First-principles data

p(2×2) asymmetric-dimer phase of clean Si0.5Ge0.5(100), surface Ge atom (bonded to 3 Si, and to Al of the adsorbate; 0.3 Å below the adsorbate-free surface's top heavy atom) beside reacted AlEt3 (split into C4H10Al (on Ge) and C2H5 (on Si)), coverage 0.82 per nm² / r²SCAN ΔSCF on r²SCAN+rVV10 geometries (remark: its lab check passed, but had no case like this; one random arrangement of the alloy; a 3p hole stands in for the 3d one; other products may be lower) / Ge 3d5/2 XPS binding energy referred to the vacuum level of the surface before adsorption and calibrated to a single measured peak 33.73 eV / ΔBE(Ge 3d5/2) vs. the substrate peak -0.18 eV / initial-state part of BE(Ge 3d5/2) − BE(substrate Ge 3d5/2) -0.25 eV / final-state relaxation term in BE(Ge 3d5/2) − BE(substrate Ge 3d5/2) 0.07 eV